Computed values

Q: What does HSE06 give for cubic PdPtYLa (F$\bar{4}$3m, cubic) (remark: doubtful: it includes the strain energy of another functional's geometry)?
A: The formation energy is -1.08 eV atom⁻¹.

Task: estimate the PET-MAD-S 1.6 (machine-learned potential) result for orthorhombic TiAu$_{2}$Cs$_{2}$S$_{4}$ (C222, orthorhombic).
Answer: formation energy -1.11 eV atom⁻¹

Q: What does HSE06+D3(BJ) give for monoclinic WNb$_{3}$S$_{8}$ (C2/m, monoclinic)?
A: The formation energy is -1.08 eV atom⁻¹.

Q: What does PET-MAD-S 1.6 (machine-learned potential) give for rhombohedral Cd$_{4}$MgSe$_{5}$ (R3m, rhombohedral)?
A: The formation energy is -0.90 eV atom⁻¹.

Task: estimate the r2SCAN result for CsPN2 (Fd-3m).
Answer: formation energy -0.51 eV atom⁻¹

Q: What does HSE06 give for monoclinic Sr$_{4}$GeTeI$_{2}$ (P2/m, monoclinic)?
A: The formation energy is -1.46 eV atom⁻¹.

Q: What does PBEsol give for monoclinic InCuSr (C2/m, monoclinic)?
A: The formation energy is -0.26 eV atom⁻¹.

Task: estimate the r2SCAN result for SrAg2PbCl6 (R-3).
Answer: formation energy -1.49 eV atom⁻¹